ordered Cd₀.₅Zn₀.₅S (P3m1), at 6 GPa by PBE+D3+SOC → average electron effective mass 0.17 m_e
ZrSnSr₂S₂O₄ (I4/m) by LDA → average electron effective mass 0.38 m_e